DFT results

At the scalar-relativistic MP2 level, an isolated neutral Fe–As atom pair (lowest state found, impact parameter b = 0, vs. Ecm) (remark: not checked against measurements; less sure, as one determinant describes the pair poorly) shows a classical turning point at 100 eV of 1.005 Å.
At the scalar-relativistic MP2 level, an isolated pair of neutral Al and Ta atoms (lowest electronic state found, head-on collision, by centre-of-mass energy) (remark: not checked against measurements; lacks spin-orbit coupling, which matters here) shows a classical turning point at 10 eV of 1.568 Å, a classical turning point at 30 eV of 1.307 Å and a classical turning point at 100 eV of 1.030 Å.
According to scalar-relativistic r2SCAN, an isolated pair of neutral Cl and Nb atoms (lowest electronic state found, head-on collision, by centre-of-mass energy) (remark: not checked against measurements) has a classical turning point at 1000 eV of 0.544 Å and a classical turning point at 3000 eV of 0.3717 Å.
According to scalar-relativistic CCSD(T), an isolated neutral He–Mn atom pair (lowest state found, impact parameter b = 0, vs. Ecm) (remark: not checked against measurements) has a classical turning point at 1000 eV of 0.2178 Å and a classical turning point at 3000 eV of 0.1156 Å.
According to scalar-relativistic ωB97M-V, an isolated pair of neutral C and Ag atoms (lowest electronic state found, head-on collision, by centre-of-mass energy) (remark: not checked against measurements) has a classical turning point at 1 eV of 1.538 Å, a classical turning point at 3 eV of 1.437 Å, a classical turning point at 10 eV of 1.255 Å, a classical turning point at 30 eV of 1.045 Å, a classical turning point at 100 eV of 0.813 Å and a classical turning point at 300 eV of 0.620 Å.
At the scalar-relativistic r2SCAN level, an isolated neutral K–Zn atom pair (lowest state found, impact parameter b = 0, vs. Ecm) (remark: not checked against measurements) shows a classical turning point at 1 eV of 2.453 Å, a classical turning point at 3 eV of 2.028 Å, a classical turning point at 10 eV of 1.584 Å, a classical turning point at 30 eV of 1.265 Å, a classical turning point at 100 eV of 0.960 Å and a classical turning point at 300 eV of 0.717 Å.
At the scalar-relativistic ωB97M-V level, an isolated neutral N–Cu atom pair (lowest state found, impact parameter b = 0, vs. Ecm) (remark: not checked against measurements) shows a classical turning point at 1 eV of 1.369 Å, a classical turning point at 3 eV of 1.292 Å, a classical turning point at 10 eV of 1.144 Å, a classical turning point at 30 eV of 0.957 Å, a classical turning point at 100 eV of 0.727 Å and a classical turning point at 300 eV of 0.543 Å.
According to scalar-relativistic MP2, an isolated pair of neutral He and Pb atoms (lowest electronic state found, head-on collision, by centre-of-mass energy) (remark: not checked against measurements; lacks spin-orbit coupling, which matters here) has a classical turning point at 1 eV of 1.832 Å, a classical turning point at 3 eV of 1.552 Å, a classical turning point at 10 eV of 1.248 Å, a classical turning point at 30 eV of 0.983 Å and a classical turning point at 100 eV of 0.709 Å.
At the scalar-relativistic CCSD(T) level, an isolated neutral O–La atom pair (lowest state found, impact parameter b = 0, vs. Ecm) (remark: not checked against measurements; less sure, as one determinant describes the pair poorly; the basis may hold a barely bound electron too tightly) shows a classical turning point at 3000 eV of 0.3123 Å.
At the scalar-relativistic r2SCAN level, an isolated neutral Si–Rb atom pair (lowest state found, impact parameter b = 0, vs. Ecm) (remark: not checked against measurements) shows a classical turning point at 1 eV of 2.205 Å, a classical turning point at 3 eV of 1.963 Å, a classical turning point at 10 eV of 1.637 Å, a classical turning point at 30 eV of 1.346 Å, a classical turning point at 100 eV of 1.031 Å and a classical turning point at 300 eV of 0.744 Å.
At the scalar-relativistic PBE0 level, an isolated neutral Ag–Lu atom pair (lowest state found, impact parameter b = 0, vs. Ecm) (remark: not checked against measurements) shows a classical turning point at 1000 eV of 0.718 Å and a classical turning point at 3000 eV of 0.530 Å.
At the scalar-relativistic CCSD(T) level, an isolated neutral He–Be atom pair (lowest state found, impact parameter b = 0, vs. Ecm) (remark: not checked against measurements) shows a classical turning point at 1 eV of 1.707 Å, a classical turning point at 3 eV of 1.133 Å, a classical turning point at 10 eV of 0.788 Å, a classical turning point at 30 eV of 0.564 Å, a classical turning point at 100 eV of 0.3464 Å and a classical turning point at 300 eV of 0.1827 Å.
At the scalar-relativistic CCSD(T) level, an isolated pair of neutral Be and Sc atoms (lowest electronic state found, head-on collision, by centre-of-mass energy) (remark: not checked against measurements; less sure, as one determinant describes the pair poorly) shows a classical turning point at 1 eV of 2.009 Å, a classical turning point at 3 eV of 1.705 Å and a classical turning point at 10 eV of 1.234 Å.
According to scalar-relativistic MP2, an isolated neutral Fe–Ni atom pair (lowest state found, impact parameter b = 0, vs. Ecm) (remark: not checked against measurements) has a classical turning point at 100 eV of 0.917 Å, a classical turning point at 300 eV of 0.715 Å and a classical turning point at 3000 eV of 0.3695 Å.
At the scalar-relativistic ωB97M-V level, a free pair of neutral oxygen atoms (lowest state found, impact parameter b = 0, vs. Ecm) (remark: not checked against measurements) shows a classical turning point at 3000 eV of 0.1376 Å.
At the scalar-relativistic Hartree-Fock level, an isolated pair of neutral Ne and Si atoms (lowest electronic state found, head-on collision, by centre-of-mass energy) (remark: not checked against measurements) shows a classical turning point at 1000 eV of 0.342 Å and a classical turning point at 3000 eV of 0.2089 Å.